DFT results

* Ru(C6H6)(chd) adsorbed on Ru(10-15) precovered with 11.8 H per nm², 1.69 nm² cell, chd: 1,3-cyclohexadiene: RPBE//rev-vdW-DF2 (remark: the same calculation in rev-vdW-DF2 missed its lab check on clean surfaces; an adsorbate's ring lies on the surface, and has nearly left its metal) E$_{ads}$ (negative if bound) 0.30 eV
* CH3 adsorbed on Mo(321) precovered with 7.2 Cl per nm², 1.11 nm² cell: optB88-vdW//rev-vdW-DF2 (remark: the same calculation in rev-vdW-DF2 missed its lab check on clean surfaces) E$_{ads}$ (negative if bound) -2.29 eV, ΔE$_{ads}$ relative to the clean surface (positive = weaker adsorption) 0.47 eV